First-principles data

[GGA-PBEsol] Mg-Hf-Ni compound MgHf₂Ni₂, (100)-cut slab, about 7 Å thick (on the ordered crystal's own axes), with Sc for the outermost Hf: work function φ = 3.6 eV
[AM05] ordered Sn₀.₅Si₃.₅Ge₃C [#44], neutral Si-on-Ge antisite defect (Si_Ge) (site 1 of 3), 32-atom cell, from the pure elements (remark: doubtful: it includes the strain energy of another functional's geometry): E_form = -0.1 eV
[DFT-LDA] TaCu2Zn3 [P4/mmm], (110) surface, 4.0 Å film (remark: doubtful: it includes the strain energy of another functional's geometry): specific surface energy = 2.2 J/m²
[HSE] cobalt rhodium zinc boride CoRhZnB [#4] (remark: doubtful: it includes the strain energy of another functional's geometry): formation energy referenced to the Cmcm phases of Rh₂ZnB and Co₂ZnB = 38.34 meV atom⁻¹
[vdW-DF-C09] HfCoGe [Pnma], (001) surface, 7.1 Å film (remark: doubtful: it includes the strain energy of another functional's geometry): specific surface energy = 2.7 J/m²
[PBEsol+D3] MgInSiN3 [Cc] (remark: doubtful: it includes the strain energy of another functional's geometry): formation enthalpy = -0.9 eV per atom
[r²SCAN] Sr4Sb2N [I4/mmm]: lattice parameter a = 5.078 Å, length of lattice vector c = 17.05 Å, density = 4.594 g/cm³, mean distance to the closest neighbouring atom = 2.849 Å, shortest nearest-neighbor distance = 2.539 Å
[MACE-MPA-0+D3(BJ) (machine-learned potential)] KInGe2O6 [C2/c], S substituting for O (site 2 of 3), 1 in 24: substitution energy = 3.0 eV
[PET-OMat-S (machine-learned potential)] MnRhP [Pnma], (010) surface, 3.6 Å film: specific surface energy = 1.6 J/m²
[MS1] ordered In₀.₅Ga₀.₅P₀.₂₅Sb₀.₇₅ [#8]: computed energy gap between occupied and unoccupied states = 0.000 eV
[r²SCAN] Fe5Ir [Cmmm], (010) surface, 13.0 Å film: mean distance to the closest neighbouring atom = 2.488 Å, z_max − z_min of the slab's atomic positions = 11.63 Å, shortest nearest-neighbor distance = 2.476 Å
[HSE] Al1 B1 In1 P3 [#31], (110)-oriented surface, 10.5 Å film: EA = 4.1 eV